Calculated properties

Q: What does hybrid DFT (HSE06) give for the point defect $\mathrm{Hf_{Al}}$ in α-Al$_{2}$O$_{3}$ (net spin 1 μB at charge 0 and 0 μB at charge -1) (remark: such values missed their lab check)?
A: The lattice relaxation energy in charge state 0, starting from the relaxed structure of charge state -1 is 2.46 eV.

Q: What does transition-state theory with Eckart tunneling on CCSD(T)//ωB97X-D3(BJ) give for the homogeneous gas reaction BCl$_{3}$ + CH$_{3}$ → BCl$_{2}$ + CH$_{3}$Cl (abstraction route) (remark: this method's rates of abstraction were about tenfold off measurements)?
A: The log₁₀ of the rate coefficient in cm³ molecule⁻¹ s⁻¹ at 100 °C in the high-pressure limit is -34.2, the log₁₀ of the rate coefficient in cm³ molecule⁻¹ s⁻¹ at 200 °C in the high-pressure limit is -29.6, the log₁₀ of the rate coefficient in cm³ molecule⁻¹ s⁻¹ at 300 °C in the high-pressure limit is -26.6 and the log₁₀ of the rate coefficient in cm³ molecule⁻¹ s⁻¹ at 400 °C in the high-pressure limit is -24.5.

Task: estimate the r2SCAN+rVV10 result for butanal adsorbed on Si(100)-(2×1):H with one H per dimer atom (1.18 nm² cell).
Answer: shortest H–H distance between the molecule and the surface 2.17 Å

Q: What does r2SCAN ΔSCF on r2SCAN+rVV10 geometries give for a surface O atom (bonded to H and 3 Mg, and to Al of the adsorbate; donating 2 H bonds to O; 0.3 Å above the adsorbate-free surface's top heavy atom) beside intact adsorbed AlMe2Cl on hydroxylated MgO(111) (13.1 bridging OH/nm²) (coverage 1.09 per nm²) (remark: its lab check passed, but had no case like this)?
A: The O 1s BE (vs. E$_{vac}$ of the adsorbate-free surface, one-point calibration to experiment) is 535.05 eV, the O 1s core-level shift with respect to the substrate line is 2.82 eV, the ΔBE_initial(O 1s) vs. substrate peak is 2.39 eV and the ΔBE_final(O 1s) vs. substrate peak is 0.43 eV.

Q: What does HSE06 band edges on the r2SCAN+rVV10 line-up give for the Pt(111)/w-Al$_{0.67}$Sc$_{0.33}$N(0001)/Pt(111) capacitor in short circuit (8 cation planes thick, ordered alloy with zigzag chains of the rarer cation, fcc Pt strained to fit the film, abrupt single-domain model, with 1/3 N removed for each outermost cation at its top interface, polarized away from the top interface) (remark: this method missed its lab check)?
A: The n-type SBH (polarization away from the interface) is 1.97 eV, the electron barrier Φ$_{e}$ at the interface with positive bound polarization charge is 2.57 eV, the p-type Schottky barrier with polarisation pointing away from the interface is 2.31 eV and the depth of the valence-band maximum below the electrode Fermi level (P toward the interface) is 1.71 eV.

Task: estimate the binary-encounter-Bethe (BEB) theory on Hartree-Fock orbitals with an ωB97M-V threshold result for gaseous SiH3Me (name: methylsilane) (remark: not checked against measurements).
Answer: k$_{iz}$ (Maxwellian, T$_{e}$ = 2 eV) 1.1e-16 m³/s, k$_{iz}$ (Maxwellian, T$_{e}$ = 3 eV) 1.1e-15 m³/s, k$_{iz}$ (Maxwellian, T$_{e}$ = 5 eV) 8.9e-15 m³/s and k$_{iz}$ (Maxwellian, T$_{e}$ = 10 eV) 5.1e-14 m³/s

Q: What does RPBE//rev-vdW-DF2 give for CCHCCHCO adsorbed on Ir(111) (remark: the same calculation in rev-vdW-DF2 missed its lab check)?
A: The formation energy E$_{f}$ with respect to gaseous CH$_{4}$, H$_{2}$O and H$_{2}$ is 7.36 eV.

Q: What does transition-state theory on RPBE//r2SCAN+rVV10 give for the ligand transfer O* + NbF5 → O-NbF4* + F*, which hands F to a top Hf atom (originally bonded to 6 O) on bare monoclinic HfO2(-111) (1.31 nm² cell) (remark: not checked against measurements; a higher saddle may lie on the way)?
A: The common logarithm of the elementary-step rate constant in s⁻¹ at 150 °C, referenced to the adsorbed state is 7.0, the common logarithm of the elementary-step rate constant in s⁻¹ at 250 °C, referenced to the adsorbed state is 8.0 and the common logarithm of the elementary-step rate constant in s⁻¹ at 350 °C, referenced to the adsorbed state is 8.7.

Q: What does CCSD(T)//ωB97X-D3(BJ) give for the gas-phase dissociation GaMeI2 → GaMeI + I (remark: not checked against measurements)?
A: The bond dissociation energy (BDE) at 0 K is 3.07 eV.

Task: estimate the CCSD(T)//PBE0-D3(BJ) result for the gas-phase reaction Al(C2H5)2(MeCp) → Al(C2H5)2 + MeCp (remark: not checked against measurements).
Answer: heat of reaction, ΔH, at 298 K 331.3 kJ mol⁻¹

Q: What does DD-RSH-CAM give for the point defect $\mathrm{Co_{i}}$ in wurtzite CdSe in P6$_{3}$mc (remark: a lower state may be missing; this method missed its lab check on levels)?
A: The zero-phonon line (ZPL) for hole capture at q = +1 is 1.92 eV, the relaxation energy for hole capture in charge state +1 is 0.61 eV, the emission peak energy for radiative hole capture in charge state +1 is 1.32 eV and the full width at half maximum of the emission band at 300 K for hole capture at charge +1 is 0.42 eV.

Task: estimate the DFT (PBEsol) result for the polar Pca2₁ phase of ZrO$_{2}$ with 9.38 cat.% Sc and 9.38 cat.% V (stress-free, one quasi-random Zr26Sc3V3O64 cell, single domain, axis 1 the long one and 3 along the polarization as counted from fluorite) (remark: not checked against measurements).
Answer: d31 -2.5 pm/V, d32 -2.1 pm/V, d15 -11.7 pm/V and d24 3.8 pm/V

Q: What does PBEsol ΔSCF on r2SCAN+rVV10 geometries give for a C atom (in C8H10O2Ru; bonded to 3 C and Ru; one of 2 alike) of reacted tricarbonyl(2,3-dimethylbutadiene)ruthenium (split into C8H10O2Ru (on Mo and O) and CO (on Mo)) on Mo(110)-(2×1)-O (θ = 1/2, 3-fold hollow sites) (coverage 0.89 per nm²) (remark: its lab check passed, but had no case like this; other products may be lower)?
A: The C 1s XPS peak position on a Fermi-referenced binding-energy scale calibrated with one measured line is 284.98 eV.

Q: What does DFT (r2SCAN) give for a Zn atom (neighbours O at 1.93, 1.95, 1.95 and 2.12 Å; H at 1.96 Å; nearest metal Zn at 2.98 Å; 1.96 Å from the defect) at interstitial H (charge 0; as H on metal; nearest metals Zn at 1.7 Å, Zn at 2.0 Å, Ga at 2.6 Å, Ga at 3.3 Å and In at 3.3 Å) in amorphous In-Ga-Zn oxide (In:Ga:Zn = 1:1:2) (remark: a learned potential made the glass; the structure isn't a minimum in HSE06; the isotropic part lacks core polarization; this form is never the stable one in HSE06)?
A: The A$_{iso}$(⁶⁷Zn) is -36.9 MHz, the ⁶⁷Zn hyperfine principal value (smallest in magnitude) is -27.9 MHz, the ⁶⁷Zn hyperfine principal value (intermediate in magnitude) is -39.2 MHz and the ⁶⁷Zn hyperfine coupling A$_{zz}$ (largest-magnitude principal value) is -43.7 MHz.

Q: What does r2SCAN on HSE06 geometries give for the $\mathrm{N_{O}}$-$\mathrm{Mg_{Si}}$ associate in alpha-quartz SiO$_{2}$ (charge +1, spin 1, about C1 symmetry, nucleus: N with 1 O at 1.25 Å and 1 Si at 1.93 Å, part of the defect and with the most spin)?
A: The ¹⁴N nuclear quadrupole coupling constant is 3.06 MHz and the local spin population from Voronoi analysis is 1.359 electrons.

Q: What does ωB97M(2)//PBE0-D3(BJ) give for the gas-phase reaction Al(SiH3)Cl2 → AlCl2 + SiH3 (remark: not checked against measurements)?
A: The bond dissociation enthalpy, ΔH_298 is 293.6 kJ mol⁻¹.